First-principles data

We ran r2SCAN+SOC on a (001) slab of orthorhombic TaRh2 (No. 63) (7.8 Å thin film) and found that its workfunction is 4.64 eV.

When a (010) slab of orthorhombic La3Al3Si (No. 44) (4.4 Å thin film) is calculated with HSE06, the workfunction is 3.08 eV.